| compound | functional | remark | relative stability of the Ti interstitial/interstitialcy (energy above the lowest-energy Ti state there) [eV] |
|---|---|---|---|
| Ti diffusion along the Σ5 (001) twist grain boundary in fcc Rh | PBEsol | the same calculation in r2SCAN missed its lab check; may depend on the cell's width | 1.80 |